compound; case; functional; remark; ²⁵Mg quadrupolar coupling constant C_Q [MHz]; N↑ − N↓ in the atom's Voronoi cell [electrons]
B1 magnesium oxide; Na atom occupying a Mg lattice site neighboring a Na atom occupying a Mg lattice site, charge -1, spin 1/2, about C2v symmetry, nucleus: Mg with 6 O at 2.03 to 2.12 Å, 2.05 Å from the atom with the most spin, mean of 2 alike; DD-PBE0 on HSE06 geometries; HSE06, which gave the structure, may spread the hole too far; -2.63; -0.003